Task: estimate the DFT (PBEsol) result for CuSbS2 (space group R3m) (at 4 GPa).
Answer: electronic DOS in a window of about ±0.2 eV centered on the Fermi energy 0.561 states/eV per atom and average band velocity magnitude at EF 5.021 10⁵ m/s

Task: estimate the SevenNet-l3i5 (machine-learned potential) result for FeCoPdMn (space group Pmmm) (remark: doubtful: it relaxed to a cell whose proportions differ from the given one's by over 8%).
Answer: atomic volume 13.3 Å³/atom

Q: What does DFT (PBE) give for Co8NbTa3 (space group R3m) (-1.5% (0001) biaxial strain)?
A: The (0001) out-of-plane strain is 1.126 %.

Q: What does MACE-MPA-0 (machine-learned potential) give for gallium(III) antimonide (+2% [001] uniaxial strain)?
A: The energy relative to the unstrained structure is 1.555 meV atom⁻¹ and the stress along the uniaxial loading direction (positive for tension) is 0.856 GPa.

Task: estimate the DFT (PBE) result for MoNb (space group Pm-3m).
Answer: formation enthalpy -0.12 eV per atom

Q: What does optB88-vdW give for PbNbSrBaO6 (space group Pmmm) (remark: doubtful: it includes the strain energy of another functional's geometry)?
A: The formation enthalpy is -2.66 eV per atom.

Q: What does r2SCAN meta-GGA give for a 2D form of HfSTe (remark: doubtful)?
A: The VBM depth below vacuum is 4.83 eV.

Q: What does PBE+D3 give for Li7Au2N3 (space group R-3m)?
A: The atomic volume is 11.4 Å³/atom.

Task: estimate the DFT (PBEsol) result for NbMoCo6 (space group P-6m2).
Answer: formation enthalpy -0.17 eV per atom

Q: What does PBE+D3(BJ) give for tungsten sulfide selenide (space group P-6m2) (+2.4% (0001) biaxial strain)?
A: The electron effective mass is 0.42 m0.

Task: estimate the r2SCAN meta-GGA result for MoWN2 (space group Pmm2) (+4.5% (010) biaxial strain) (remark: doubtful: it includes the strain energy of another functional's geometry).
Answer: energy relative to the unstrained structure 95.47 meV atom⁻¹

Q: What does DFT (PBEsol) give for GeSiO4 (space group P321) (+2% [0001] uniaxial strain)?
A: The atomic volume is 16.9 Å³/atom.

Task: estimate the WC result for TaNb3O8 (space group Pmmm) (-1% biaxial strain in the (010) plane).
Answer: electronic DOS in a window of about ±0.4 eV centered on the Fermi energy 0.445 states/eV per atom

Q: What does DFT (PBEsol) give for Cd2Co3Ni3C2 (space group P-4m2)?
A: The formation enthalpy is 0.01 eV per atom.

Task: estimate the DFT-LDA result for InCuSSe (space group I212121).
Answer: atomic volume 21.8 Å³/atom

Q: What does vdW-DF give for cubic Laves phase Zn2Mg?
A: The electronic DOS in a window of about ±0.2 eV centered on the Fermi energy is 0.237 states/eV per atom.